Calculated properties

r2SCAN with semicore states run on low-density a-InGaZnO4 (ρ = 5.53 g/cm³), O atom (bonded to 3 In and 1 Ga at 2.00 to 2.26 Å), defect-free, quenched sample 3 (remark: such values missed their lab check; a learned potential made the glass) finished: NQCC C_Q for ¹⁷O = -2.57 MHz